{"compound": "tetragonal terbium orthophosphate", "method": "B3LYP", "remark": "the highest of several in any direction", "zone-centre longitudinal optic mode frequency [cm-1]": 1174}
{"compound": "schafarzikite (FeSb₂O₄)", "method": "B3LYP", "remark": "the highest of several in any direction", "zone-centre longitudinal optic mode frequency [cm-1]": 706}
{"compound": "cubic silver(I) molybdate", "space_group": "Fd3̄m", "method": "PBE+U", "remark": "the highest of several", "zone-centre longitudinal optic mode frequency [cm-1]": 829}
{"compound": "CuCrO2", "space_group": "R-3m", "method": "RPBE", "remark": "the highest of several in any direction", "zone-centre longitudinal optic mode frequency [cm-1]": 672}
{"compound": "SbSeI", "space_group": "Pnma", "method": "PBE", "remark": "the highest of several in any direction", "zone-centre longitudinal optic mode frequency [cm-1]": 213}
{"compound": "delafossite CuInO2", "space_group": "R-3m", "method": "r²SCAN+rVV10", "remark": "the highest of several in any direction", "zone-centre longitudinal optic mode frequency [cm-1]": 724}
{"compound": "scheelite-type SrMoO4", "space_group": "I41/a", "method": "PBE0", "remark": "the highest of several in any direction", "zone-centre longitudinal optic mode frequency [cm-1]": 943}
{"compound": "tetragonal AGS", "method": "PBEsol", "remark": "the highest of several in any direction", "zone-centre longitudinal optic mode frequency [cm-1]": 380}
{"compound": "wurtzite aluminum nitride", "space_group": "P6₃mc", "method": "revPBE", "remark": "the highest of several in any direction", "zone-centre longitudinal optic mode frequency [cm-1]": 872, "measured": "zone-centre LO phonon 895 cm⁻¹ (wurtzite, 298 K, E1, Raman scattering)"}
{"compound": "cubic strontium titanium oxide", "space_group": "Pm3̄m", "method": "PBE0", "remark": "the highest of several", "zone-centre longitudinal optic mode frequency [cm-1]": 786}
{"compound": "Li2ZrF6", "space_group": "P-31m", "method": "RPBE", "remark": "the highest of several in any direction", "zone-centre longitudinal optic mode frequency [cm-1]": 576}
{"compound": "ilmenite nickel titanium oxide", "method": "RPBE", "remark": "the highest of several in any direction", "zone-centre longitudinal optic mode frequency [cm-1]": 678}
{"compound": "rock-salt EuSe", "space_group": "Fm-3m", "method": "AM05", "remark": "the same as its TO mode, since it is a metal in this method", "zone-centre longitudinal optic mode frequency [cm-1]": 147, "measured": "zone-centre LO phonon 176 cm⁻¹ (cubic, 4.2 K, Raman scattering)"}
{"compound": "zinc-blende manganese monosulfide", "method": "LDA", "remark": "the same as its TO mode, since it is a metal in this method", "zone-centre longitudinal optic mode frequency [cm-1]": 464}
{"compound": "hexagonal barium manganite", "space_group": "P6₃mc", "method": "BLYP", "remark": "the highest of several in any direction", "zone-centre longitudinal optic mode frequency [cm-1]": 632}
{"compound": "orthorhombic antimony(III) selenide", "space_group": "Pnma", "method": "revPBE+D3", "remark": "the highest of several in any direction", "zone-centre longitudinal optic mode frequency [cm-1]": 215}
{"compound": "molybdite (molybdic oxide)", "method": "revPBE+D3", "remark": "D3 may have made this false; the highest of several in any direction", "zone-centre longitudinal optic mode frequency [cm-1]": 1033}
{"compound": "wurtzite cadmium selenide", "space_group": "P6₃mc", "method": "r²SCANh", "remark": "the highest of several in any direction", "zone-centre longitudinal optic mode frequency [cm-1]": 206, "measured": "zone-centre LO phonon 210 cm⁻¹ (hexagonal, 298 K)"}
{"compound": "orthorhombic aluminum tungstate", "space_group": "Pbcn", "method": "PBE+U", "remark": "the highest of several in any direction", "zone-centre longitudinal optic mode frequency [cm-1]": 1018}
{"compound": "zircon-type neodymium vanadate", "method": "r2SCAN", "remark": "the highest of several in any direction", "zone-centre longitudinal optic mode frequency [cm-1]": 955}
{"compound": "orthorhombic potassium triniobate", "space_group": "Cmcm", "method": "PBE", "remark": "the highest of several in any direction", "zone-centre longitudinal optic mode frequency [cm-1]": 964}
{"compound": "zircon-type lutetium orthovanadate", "method": "r²SCAN+D3", "remark": "the highest of several in any direction", "zone-centre longitudinal optic mode frequency [cm-1]": 978}
{"compound": "layered lithium cobaltate", "space_group": "R3̄m", "method": "r²SCAN+rVV10", "remark": "the highest of several in any direction", "zone-centre longitudinal optic mode frequency [cm-1]": 693}
{"compound": "chalcostibite copper antimony disulfide", "space_group": "Pnma", "method": "PBE+D3", "remark": "the highest of several in any direction", "zone-centre longitudinal optic mode frequency [cm-1]": 347}
{"compound": "NiWO4", "space_group": "P2/c", "method": "r²SCAN+D3", "remark": "the highest of several in any direction; with HSE06's ε∞", "zone-centre longitudinal optic mode frequency [cm-1]": 901}
{"compound": "lanthanum hafnium oxide pyrochlore", "method": "r2SCAN", "remark": "the highest of several", "zone-centre longitudinal optic mode frequency [cm-1]": 646}
{"compound": "ZrS3", "space_group": "P21/m", "method": "r²SCAN0", "remark": "the highest of several in any direction", "zone-centre longitudinal optic mode frequency [cm-1]": 571}
{"compound": "ErPO4", "space_group": "I41/amd", "method": "HSE06", "remark": "the highest of several in any direction", "zone-centre longitudinal optic mode frequency [cm-1]": 1208}
{"compound": "KTaO3", "space_group": "Pm-3m", "method": "BLYP", "remark": "the highest of several", "zone-centre longitudinal optic mode frequency [cm-1]": 741}
{"compound": "monoclinic sodium trititanate", "space_group": "P2₁/m", "method": "r2SCAN", "remark": "the highest of several in any direction", "zone-centre longitudinal optic mode frequency [cm-1]": 955}
{"compound": "palmierite-type barium orthovanadate", "method": "r²SCAN0", "remark": "the highest of several in any direction", "zone-centre longitudinal optic mode frequency [cm-1]": 978}
{"compound": "tetragonal copper iron sulfide", "space_group": "I4̄2d", "method": "B3LYP", "remark": "the highest of several in any direction", "zone-centre longitudinal optic mode frequency [cm-1]": 378}